[r²SCAN] Nb3W4Mo4 (C2/m): ε′(633 nm) = -3.0, ε″(633 nm) = 26
[r²SCAN] Ba2Au4Zn3Sn (P-4m2): ε′(633 nm) = -13, ε″(633 nm) = 22
[r²SCAN] Pd6SiBi2 (Immm): ε′(633 nm) = -8.3, ε″(633 nm) = 17
[r²SCAN] Ba₂Ir₂Sn intermetallic (C2/c, monoclinic): ε′(633 nm) = 6.5, ε″(633 nm) = 20
[r²SCAN] La₆YAl intermetallic (P4/mmm, tetragonal): ε′(633 nm) = -15, ε″(633 nm) = 23
[r²SCAN] SrRu2Si2 (Fddd): ε′(633 nm) = 5.1, ε″(633 nm) = 15
[r²SCAN] Fe₂Si (iron silicide) (P4/mmm, tetragonal): ε′(633 nm) = 4.0, ε″(633 nm) = 23
[r²SCAN] Zr₅TaSb₂ (zirconium tantalum antimonide) (I4/mcm, tetragonal): ε′(633 nm) = 0.79, ε″(633 nm) = 22
[r²SCAN] Sc5Mg2NiPd2 (P4/mbm): ε′(633 nm) = -6.1, ε″(633 nm) = 18
[r²SCAN] S3 Sc4 Se1 (Pm-3m, cubic): ε′(633 nm) = -5.4, ε″(633 nm) = 2.4
[r²SCAN] Ti₄TaAl₃ intermetallic (P4/mmm, tetragonal): ε′(633 nm) = 0.83, ε″(633 nm) = 22
[r²SCAN] Zr₂Ni intermetallic (C2/m, monoclinic): ε′(633 nm) = -2.6, ε″(633 nm) = 26
[r²SCAN] MgAg4Al3 (C2/m): ε′(633 nm) = -9.1, ε″(633 nm) = 31
[r²SCAN] Pt₄Au intermetallic (R-3m, rhombohedral): ε′(633 nm) = -19, ε″(633 nm) = 21
[r²SCAN] La2Zn4GaGe3 (P-4m2): ε′(633 nm) = 1.9, ε″(633 nm) = 25
[r²SCAN] CaY₄Al₅ intermetallic (P4/mmm, tetragonal): ε′(633 nm) = -1.3, ε″(633 nm) = 29